{"formula": "reaction Ti(CH3CH(CH3)O)4(NH2)* → Ti(CH3CH(CH3)OH)(CH3CH(CH3)O)3(NH)* on N/Ti-terminated TiN(100)", "xc": "r2SCAN+rVV10//rev-vdW-DF2", "remark": "the same calculation in rev-vdW-DF2 missed its lab check", "activation barrier from the adsorbed reactant [eV]": 1.66}
{"formula": "amorphous multicomponent oxide with In, Ga and Zn cations in a mole ratio of 4:1:1", "case": "O atom (bonded to 2 In and 1 Ga; 3.99 Å from the defect) at interstitial H (charge +1; as a hydroxyl; nearest metals In at 2.4 Å, In at 2.6 Å, In at 2.7 Å, Zn at 2.7 Å and In at 3.1 Å)", "xc": "DFT (r2SCAN)", "remark": "such values missed their lab check; a learned potential made the glass", "quadrupole coupling C_Q of ¹⁷O [MHz]": 4.46, "field-gradient asymmetry η": 0.74}
{"formula": "the gas-phase dissociative ionization e⁻ + Si(CF3)3 → Si(CF3)2⁺ (rearranged) + CF3 + 2 e⁻", "xc": "PBE0-D3(BJ)//ωB97X-D3(BJ)", "remark": "not checked against measurements", "thermochemical threshold energy at 0 K [eV]": 10.01}
{"formula": "the reaction Ru(acac)2* + O* → Ru(CH3C(O)CHC(CH2)O)(acac)* + OH* on Ru(0001)", "case": "acac: acetylacetonate", "xc": "optB88-vdW//rev-vdW-DF2", "remark": "this method puts whole depositions too far uphill", "reaction energy (each species adsorbed separately) [eV]": 0.09}
{"formula": "a-WO₃ with 4.1 OH/nm² (W native oxide model)", "case": "Hf(NO3)4 adsorbed, 1.46 nm² periodic slab model", "xc": "optB88-vdW//r2SCAN+rVV10", "remark": "not checked against measurements; one patch of a glass that a learned potential made", "molecular adsorption energy (negative if bound) [eV]": -1.53}
{"formula": "LiCl⁺ + LiCl + 2e⁻ product channel of electron collisions with (LiCl)2 in the gas phase", "xc": "CCSD(T)//ωB97X-D3(BJ)", "remark": "not checked against measurements", "thermochemical threshold energy at 0 K [eV]": 11.81}
{"formula": "beta-Si₃N₄", "case": "Au interstitial defect (Auᵢ), charge -2, spin 1/2, about Cs symmetry, nucleus: N with 4 Si at 1.76 to 2.05 Å, 1.88 Å from the atom with the most spin", "xc": "hybrid DFT (HSE06)", "remark": "this charge is never the stable one", "isotropic ¹⁴N hyperfine coupling a [MHz]": 32.9, "axial ¹⁴N hyperfine coupling b (A∥ = a + 2b) [MHz]": 6.86, "quadrupole coupling eQVzz/h of ¹⁴N [MHz]": -0.91, "field-gradient asymmetry η": 0.65, "net spin on the atom (in its Voronoi cell) [electrons]": 0.128, "net s spin on the atom (in its PAW sphere) [electrons]": 0.012}
{"formula": "Al/W co-substituted Pca2₁ ZrO₂ (Al on 6.25% of cation sites, W on 3.12% of cation sites)", "case": "stress-free, one Zr₂₉Al₂WO₆₄ SQS, monodomain, 1 = long axis, 3 = polarization direction with fluorite as the nonpolar reference", "xc": "hybrid DFT (HSE06)", "remark": "not checked against measurements", "elastic constant C44 [GPa]": 76, "elastic constant C55 [GPa]": 37, "elastic constant C66 [GPa]": 88}
{"formula": "non-crystalline Al₂O₃ with 7.2 surface OH groups per square nanometer", "case": "reaction BuPO3H2 → O2P(OH)Bu* + H* (by O-H scission; BuPO3H2 = butylphosphonic acid), 1.11 nm² periodic slab model", "xc": "r2SCAN+rVV10", "remark": "not checked against measurements; one patch of a glass that a learned potential made; other bonds change too; the slab has a lower form", "reaction energy (from the separated reactants to the adsorbed products, with the surface annealed) [eV]": -2.26}
{"formula": "an O vacancy in amorphous InGaZnO4 of low density (5.53 g/cm³)", "xc": "HSE06 (relaxed in HSE06)", "remark": "a learned potential made the glass; probably too shallow; leaves out levels buried in the valence band; some of its traps are shallow in r2SCAN, and may ionise in a larger cell", "standard deviation over sites of the filled Kohn-Sham defect level (charge 0) [eV]": 0.30}
{"formula": "silicon–oxygen bond rupture by OH⁻ together with N(CH₃)₄⁺ in water for the Si(OSiH₃)₂(CH₃)–OSiH₃ cluster representing a low-k organosilicate", "case": "reactants plus 3 explicit H2O, preformed etchant complex conc. 1 M, associative mechanism", "xc": "LC-ωPBE-D3(BJ)/SMD//B3LYP-D4", "remark": "this method missed its lab check", "Gibbs energy of the reactant complex relative to the separated reactants (25 °C) [kJ/mol]": 32.2, "Gibbs energy of the first transition state relative to the separated reactants (Si-O forms, 25 °C) [kJ/mol]": 58.6, "Gibbs energy of the intermediate relative to the separated reactants (adduct, 25 °C) [kJ/mol]": 20.1, "Gibbs energy of the second transition state relative to the separated reactants (Si-O breaks, 25 °C) [kJ/mol]": 38.0, "Gibbs energy of the product complex relative to the separated reactants (25 °C) [kJ/mol]": -11.2}
{"formula": "rutile (TiO₂)", "case": "H interstitial defect (Hᵢ), charge 0, spin 1/2, about C1 symmetry, nucleus: O with 3 Ti at 1.88 to 2.02 Å, 2.02 Å from the atom with the most spin", "xc": "r2SCAN on HSE06 geometries", "remark": "the sign means little, as η is near 1", "quadrupole coupling eQVzz/h of ¹⁷O [MHz]": 1.18}
{"formula": "Si(100)-2×1 with the dangling bond of every dimer atom saturated by one H", "case": "etch step (*O)(*Si)(*SiH)SiF + HF(g) + H2O(g) → (*Si)(*SiH)SiF2···*OH + H2O(g) (HF adding across the Si-O back bond, with H2O as the proton's relay; O inserted in one of its back bonds), lateral cell size: 1.18 nm²", "xc": "r2SCAN+rVV10", "remark": "not checked against measurements", "co-adsorption energy of both molecules before reaction (negative if bound) [eV]": -0.97, "reaction energy (from the separated reactants to the separated products) [eV]": 0.35, "reaction energy (from the separated reactants to the separated products, at the best site found) [eV]": 0.10, "reaction energy (from the separated reactants to the adsorbed products, before desorption) [eV]": -0.45}
{"formula": "aqueous-phase deprotonation step [Ge(C₃H₃O₄)(OH)₃(H₂O)] → [Ge(C₃H₂O₄)(OH)₃(H₂O)]⁻ + H⁺", "case": "ligand, in any protonation state: malonate", "xc": "PBE0-D3(BJ)/SMD//B3LYP-D4 with 12 explicit outer waters", "remark": "the same calculation in ωB97M-V/SMD missed its lab check; the method's mean absolute error on like measurements is 2.2 log units", "pKa at 25 °C": 1.9}
{"formula": "amorphous indium gallium oxide with an atomic In:Ga ratio of 2:1", "case": "O atom (bonded to 3 In and 1 Ga; 3.75 Å from the defect) at interstitial H (charge +1; as a hydroxyl; nearest metals Ga at 2.4 Å, In at 2.7 Å, Ga at 2.8 Å, Ga at 3.0 Å and In at 3.2 Å)", "xc": "LAK on r2SCAN geometries", "remark": "such values missed their lab check; a learned potential made the glass", "quadrupole coupling C_Q of ¹⁷O [MHz]": 2.21}
{"formula": "a bilayer of WSSe (Se-W-S from the bottom) on MoSSe (Se-Mo-S from the bottom) midway between AbA BcB and AbA CaC stacking", "case": "sites lettered from the bottom, anions in capitals, strained to a common lattice", "xc": "HSE06-D3(BJ) on r2SCAN+rVV10 geometries", "remark": "not checked against measurements; sensitive to the layer spacing, which this method didn't relax", "energy relative to AbA BcB stacking [meV per unit cell]": 21.01}
{"formula": "gaseous GeMeI2", "case": "name: diiodo(methyl)germanium", "xc": "ωB97M-V//ωB97X-D3(BJ)", "change in the cation's energy on relaxing from the neutral's geometry [eV]": -0.90, "change in the anion's energy on relaxing from the neutral's geometry [eV]": -0.87}
{"formula": "gaseous GeCl3(NHtBu)⁺", "case": "doublet, cation of: (tert-butylamino)trichlorogermane", "xc": "ωB97X-D3(BJ)", "remark": "the ion is at best metastable", "Hirshfeld charge on the Ge atom [e]": 0.50, "Hirshfeld charge on each Cl atom [e]": -0.02, "Hirshfeld charge on the tert-butylamido ligand [e]": 0.57, "Hirshfeld spin population on the Ge atom": 0.03, "Hirshfeld spin population on each Cl atom": 0.01, "Hirshfeld spin population on the tert-butylamido ligand": 0.94}
{"formula": "Mo₃Si", "sg": "Pm-3n", "case": "O interstitial defect (Oᵢ), a further low-energy site, O surrounded by 1 Si and 3 Mo, offset 1.25 Å from the closest undisplaced Si position", "xc": "r2SCAN+rVV10 on rescaled r2SCAN geometries", "remark": "not checked against measurements", "relative energy (above r2SCAN's most stable site, which has O next to 1 Si and 3 Mo; without zero-point energy) [eV]": 0.12}
{"formula": "the gas-phase protolysis Ir(EtCp)(chd) + HCOOH → Ir(HCOO)(chd) + EtCpH", "case": "EtCpH: 1-ethylcyclopentadiene, chd: 1,3-cyclohexadiene", "xc": "PW6B95-D3(BJ)//ωB97X-D3(BJ)", "remark": "the same calculation in ωB97M-V missed its lab check on activation energies", "activation enthalpy at 298 K (from separated reactants, singlet path) [kJ/mol]": 144.2}
{"formula": "OH-terminated SiO₂(101) (α-cristobalite, single silanols, 4.9 OH nm⁻²)", "case": "etch step (*O)3SnF + HCl(g) → (*O)2SnClF···*OH (HCl adding across the Sn-O back bond; Sn in place of the reacting Si atom), lateral cell size: 1.63 nm²", "xc": "transition-state theory on rev-vdW-DF2//r2SCAN+rVV10", "remark": "r2SCAN+rVV10 missed its lab check on barriers", "log10 of the rate of crossing the barrier in s⁻¹ (from the gas at 1 Torr, per free site, 250 °C)": 4.6, "log10 of the rate of crossing the barrier in s⁻¹ (from the gas at 1 Torr, per free site, 600 °C)": 3.8, "log10 of the rate constant of crossing the barrier in s⁻¹ (from the adsorbed state, 25 °C)": 8.7, "log10 of the rate constant of crossing the barrier in s⁻¹ (from the adsorbed state, 250 °C)": 10.2, "log10 of the rate constant of crossing the barrier in s⁻¹ (from the adsorbed state, 600 °C)": 11.0}
{"formula": "surface reaction CCHCHCHCHC_ads → CHCHCHC_ads + CHC_ads on C54 TiSi₂(111), Si termination", "xc": "RPBE//rev-vdW-DF2", "remark": "not checked against measurements; the surface itself rearranges", "reaction energy (each species adsorbed separately) [eV]": 0.52}
{"formula": "O_i in a-Ga-Zn-O (Ga:Zn = 1:1)", "case": "at a site where it rests at charge 0 as a peroxide ion, with O bonded to Zn at 1.99 Å, Ga at 2.01 Å, and O bonded to Ga at 1.89 Å", "xc": "hybrid DFT (HSE06)", "remark": "a learned potential made the glass; not checked against measurements, and a related check on crystals missed; one site in one model; includes a lasting rearrangement of the glass", "transition level above valence band (0/-2) [eV]": 1.56}
{"formula": "the reaction cyclo[C(CH2CH3)CH2CH2CH2CH]* → cyclo[C(CH2CH3)CH2CH2CHCH]* + H* on Al/Ni-terminated NiAl(110)", "xc": "harmonic transition-state theory on RPBE//rev-vdW-DF2", "remark": "the reactant is unbound in this method, so this means little", "log10 of the forward rate constant in s⁻¹ (200 °C)": 0.4, "log10 of the forward rate constant in s⁻¹ (300 °C)": 2.6, "log10 of the forward rate constant in s⁻¹ (400 °C)": 4.1}
{"formula": "hydrogenated amorphous Si network (H₁₂Si₁₀₈) in which 10% of the atoms are H", "case": "reaction Si-H + H2 → Si-H + H2 of one molecule with one Si-H bond, at one 1.49 Å bond picked for a low transition state, with the attacked Si bonded to 2 H and 2 Si, and the leaving H to 1 Si", "xc": "PBE0-D3(BJ) on r2SCAN+rVV10 geometries", "remark": "the same calculation in r2SCAN+rVV10 missed its lab check on reaction energies; a learned potential made the glass; some cells of the glass have a lower form; an exchange, so it measures only a rearrangement of the glass", "reaction energy (from the free gas and the empty glass, with the by-product removed to the gas, negative if favourable) [eV]": 0.00}
{"formula": "Y2Ni3Si5", "sg": "Ibam", "case": "r2SCAN structure, axes c < a < b", "xc": "LAK", "mean Fermi velocity [×10⁵ m/s]": 5.48}
{"formula": "non-crystalline HfO₂ with 6.7 surface OH groups per square nanometer", "case": "reaction benzaldehyde → benzaldehyde* (bound by its C and its O), 1.19 nm² periodic slab model", "xc": "r2SCAN+rVV10", "remark": "one patch of a glass that a learned potential made", "length of the new C-O bond in the product [Å]": 1.54, "length of the new O-Hf bond in the product [Å]": 2.08}
{"formula": "wurtzite ZnO with silicon substituted on 2.08% of cation sites and a compensating cation-vacancy concentration of 2.08% of cation sites", "case": "0 GPa, Zn₄₆SiO₄₈ quasirandom supercell, single configuration", "xc": "DFT-LDA", "remark": "not checked against measurements", "static permittivity perpendicular to c (at fixed strain)": 9.54, "static permittivity along c (at fixed strain)": 10.38}
{"formula": "amorphous In-Ga-Zn oxide (In:Ga:Zn = 4:2:3)", "case": "In atom (with a share of the trapped electrons; neighbours O at 2.10, 2.18, 2.21 and 2.22 Å; nearest metal Ga at 2.91 Å; 4.66 Å from the defect) at interstitial H (charge -1; as a hydroxyl; nearest metals Ga at 2.4 Å, Zn at 2.5 Å, Ga at 2.8 Å, Ga at 2.9 Å and In at 3.0 Å)", "xc": "LAK on r2SCAN geometries", "remark": "such values missed their lab check, which had only other elements; a learned potential made the glass; it may ionize in a larger cell; metals trap two of the electrons, and in HSE06 such forms are almost never as stable as charge +1; includes a lasting rearrangement of the glass; the sign means little, as η is near 1", "quadrupole coupling C_Q of ¹¹⁵In [MHz]": -302, "field-gradient asymmetry η": 0.97}
{"formula": "the gas-phase ligand exchange Ni(CH2CHCH2)Cp + Si2H6 → NiHCp + CH2CHCH2SiH2SiH3", "xc": "r2SCAN-D4//ωB97X-D3(BJ)", "remark": "not checked against measurements", "reaction enthalpy at 298 K [kJ/mol]": 140.5}
{"formula": "SiC", "sg": "P6₃mc", "case": "4H polytype, pure shear stress on the (11-20) plane in the [0001] direction", "xc": "DFT (r2SCAN)", "remark": "not checked against measurements; approximate; only a few wavevectors were tested", "true stress at the first instability (an elastic one) [GPa]": 44.9, "engineering shear strain at the first instability [%]": 34.0}
{"formula": "bare Co(0001)", "case": "surface Co atom (bonded to 9 Co, and to C and W of the adsorbate; level with the adsorbate-free surface's top heavy atom; one of 2 alike) beside reacted W(CO)6 (split into C5O5W (on Co) and CO (on Co)), coverage 1.19 per nm²", "xc": "RPBE ΔSCF on r2SCAN+rVV10 geometries", "remark": "its lab check passed, but had no case like this; its calibration, in a metal, may not carry over; other products may be lower; about the mean of a spin-split line", "core-level Co 2p3/2 binding energy (from the Fermi level, calibrated to one measured line) [eV]": 778.31}